Calculated properties

Compound	Space group	Case	Method	Remark	E_vac − E_CBM [eV]
MgHgS2 (010)	#8	8.2 Å film	sX-LDA	-	4.34
CdSiN2 (110)	#122	10.1 Å film	HISS+SOC	-	3.30
Ba2AuP (110)	#225	16.5 Å film	HSE06	-	2.23
ScGaN2 (010)	#8	6.7 Å film	HSE06	-	2.11
Ag2CuInSe4 (100)	#121	3.6 Å film	r2SCAN+SOC	-	5.66
Hf2Zr2TiSe10	#8	two-dimensional crystal, 2 layers	rev-vdW-DF2	-	5.46
Ga2AlP2Sb (010)	#8	4.0 Å film	N12-SX	-	3.27
Cd2HgZn2S5 (010)	#8	4.0 Å film	r2SCAN+D3(BJ)-ATM	-	3.71
Mn2GeI6	P-31m	sheet, 2 layers	HSE06	not the ground state	2.85
Sc3AlN4 (010)	#59	11.1 Å film	r2SCAN	-	3.05
BaNiGe	Pnma	(010) surface, 4.2 Å film	vdW-DF2	-	2.81
Sn2PtS5Se	-	two-dimensional crystal	PBEsol	doubtful	4.73